Relaxed structures from a DFT study of Mo on Zn's site in MgZn7Se8 (F-43m)

They can include metastable forms and reference structures, such as a clean host or a free molecule. Learned potentials proposed many of the starting structures, and made any amorphous part.

A periodic cell (Mg4MoSe32Zn27, charge +1, net moment 3 μB), relaxed in DD-RSH-CAM with forces of up to 0.18 eV/Å left:
64
Lattice="0 11.4043 0 -11.4043 0 0 0 0 11.4043" pbc="T T T"
Zn -8.559 2.846 0.002
Zn -0.006 5.704 0.003
Zn -5.7 11.398 0.003
Se -4.276 1.44 1.424
Se -7.147 4.257 1.442
Se -1.428 4.277 1.421
Se -9.964 7.126 1.424
Se -4.247 7.158 1.428
Se -7.129 9.977 1.417
Se -1.446 9.956 1.442
Se -9.956 1.45 1.451
Zn -2.842 0.009 2.835
Zn -5.73 2.835 2.832
Zn -0.001 2.853 2.842
Zn -8.566 5.675 2.832
Zn -2.811 5.748 2.808
Zn -11.396 8.559 2.836
Zn -5.653 8.601 2.802
Zn -8.554 11.402 2.841
Se -7.153 1.448 4.249
Se -1.43 7.159 4.239
Se -4.244 9.978 4.238
Se -1.429 1.438 4.27
Se -9.953 4.253 4.251
Se -4.268 4.33 4.266
Se -7.07 7.147 4.257
Se -9.968 9.974 4.269
Zn -2.796 8.611 5.644
Mg -5.7 0.003 5.695
Zn -8.619 2.782 5.671
Zn -2.834 2.833 5.725
Mg -11.401 5.704 5.696
Zn -8.567 8.572 5.723
Zn -0.006 11.398 5.693
Mo -5.749 5.662 5.762
Se -10.003 1.401 7.134
Se -4.255 1.449 7.147
Se -1.446 4.256 7.143
Se -9.949 7.147 7.144
Se -4.243 7.162 7.062
Se -7.148 9.959 7.143
Se -1.418 9.984 7.127
Se -7.233 4.16 7.213
Zn -2.847 0 8.55
Zn -11.402 8.554 8.548
Zn -5.683 2.788 8.605
Zn -0.007 2.846 8.554
Zn -8.609 5.717 8.601
Zn -2.833 5.679 8.562
Zn -5.724 8.573 8.561
Zn -8.56 11.397 8.555
Se -4.258 4.255 9.941
Se -7.148 7.146 9.939
Se -7.139 1.403 9.996
Se -1.457 1.451 9.951
Se -9.999 4.266 9.994
Se -1.427 7.128 9.964
Se -9.954 9.946 9.951
Se -4.274 9.976 9.965
Mg -11.401 0.003 11.396
Zn -2.851 2.854 11.397
Mg -5.7 5.704 11.394
Zn -8.551 8.552 11.396
Zn -2.843 8.559 11.394
